Computed values

cubic BaSrAuSb (F-43m) | r2SCAN+rVV10 | ∂E_g/∂p -23.8 meV/GPa | calculated ∂E_g/∂(ln V) 0.94 eV | calculated hydrostatic deformation potential of the lowest direct gap (dE/d ln V) 0.77 eV | bulk modulus B 39.5 GPa
rhombohedral Na3Ir2O6 (R-3) | hybrid DFT (HSE06) | calculated direct gap E_g^dir 1.07 eV
Rh2InAl (P4/mmm) | DFT (r2SCAN) | CIELAB lightness 75 | a* (CIELAB colour) 3 | CIELAB b* 1 | CIELAB chroma C* 3
orthorhombic PbLu2S4 (Pnma) | DFT (r2SCAN) | effective mass of electrons 0.88 m_e
tetragonal Zr10IrSb5 (I422) | DFT (r2SCAN) | unscreened Drude plasma energy 2.10 eV | lowest principal unscreened plasma frequency 1.35 eV | lowest-energy plasmon 17.37 eV | plasmonic figure of merit −ε′/ε″ at 633 nm 0.19 | solar absorptivity of the opaque material 45 % | light transmittance τ_v of a 10 nm layer 34 %
rhombohedral HgGa4As4S (R3m) | DFT (r2SCAN) | bulk elastic modulus 69 GPa
rhombohedral Mg2In3TiS8 (R-3m) | r2SCAN shifted to the HSE06 gap | refractive index at 589 nm (E ⊥ c) 2.56 | refractive index n_c at 589 nm 2.77
rhombohedral La8As3Te4Se (R-3m) | r2SCAN+rVV10 | worst-axis ρ_0λ 38.2 ×10⁻¹⁶ Ω m²
SrYMg2 (P4/mmm) | DFT (r2SCAN) | elastic constant C11 40.0 GPa | elastic constant C12 26.4 GPa | elastic constant C13 23.5 GPa | elastic constant C33 43.7 GPa | elastic constant C44 26.3 GPa | elastic constant C66 35.9 GPa
CuAsO4 (I41md) | hybrid DFT (HSE06) | calculated band-gap energy 1.8 eV
orthorhombic LaNi2Al (Pmmn) | DFT (r2SCAN) | plasma energy ħω_p 3.36 eV | Fermi-surface rms average of v_F 4.03 ×10⁵ m/s | figure of merit ρ_0λ 19.0 ×10⁻¹⁶ Ω m² | ω_p,min 2.26 eV | plasma frequency along the direction where it is highest 3.84 eV | product of resistivity and electron mean free path along the most favourable axis 14.1 ×10⁻¹⁶ Ω m²
tetragonal La5Ga2Te (I4/mcm) | DFT (r2SCAN) | per-atom electron population of the occupied Ga(4p) states 2.1 | Ga 4p-band center vs. E_F (occupied states) -1.26 eV | per-atom electron population of the occupied Te(5s) states 1.6 | Te 5s-band center vs. E_F (occupied states) -12.16 eV | per-atom electron population of the occupied Te(5p) states 4.4 | Te 5p-band center vs. E_F (occupied states) -4.00 eV
orthorhombic BaMg2As2 (Pnma) | r2SCAN+rVV10 | formation enthalpy -1.1 eV atom⁻¹
monoclinic ZnN4H8Cl2 (C2/m) | r2SCAN + SOC | spin splitting of the valence band 0.00 meV | valence-band spin-splitting coefficient α 0.00 eV Å | CB spin splitting 0.00 meV | CB spin-splitting coefficient α 0.00 eV Å
triclinic C6H10N4O (P-1) | r2SCAN+rVV10 | effective mass of electrons 8.90 m_e
orthorhombic NaLi2AgS2 (Ibam) | DFT (r2SCAN) | ΔE_hull 10 meV/atom | cohesive energy 3.29 eV atom⁻¹ | ρ_calc 3.05 g/cm³